First-principles data

Within transition-state theory with Eckart tunneling on r²SCAN-D4//ωB97X-D3(BJ), the gas-phase reaction MoO2I2 + HN(CH3)2 → MoO2(N(CH3)2)I + HI (remark: the same calculation in ωB97M-V missed its lab check on rates) is found to have a log10(k∞/cm³ molecule⁻¹ s⁻¹) at 100 °C of -16.6, a log10(k∞/cm³ molecule⁻¹ s⁻¹) at 200 °C of -16.2, a log10(k∞/cm³ molecule⁻¹ s⁻¹) at 300 °C of -15.8 and a log10(k∞/cm³ molecule⁻¹ s⁻¹) at 400 °C of -15.6.
a perovskite BaTiO3 supercell of 8 formula units with 1 Ba replaced by La and another 1 by Na (lowest arrangement found, stress-free, space group Cm, pseudocubic axes a ≤ b ≤ c) was studied in LDA (remark: the same calculation in r2SCAN+rVV10 missed its lab check; the cell is polar, so this may be a frozen ferroelectric's response), where its frequency of the a-polarised soft phonon equals 74 cm^-1, its soft-mode frequency along the b axis equals 78 cm^-1, its ω_soft (E ∥ c) equals 78 cm^-1, its soft-mode fraction of the ionic dielectric tensor component ε_ion,aa equals 0.64, its fraction of the b-axis ionic permittivity due to the soft mode equals 0.26 and its c-axis soft-mode contribution normalized to the c-axis ionic dielectric constant equals 0.26.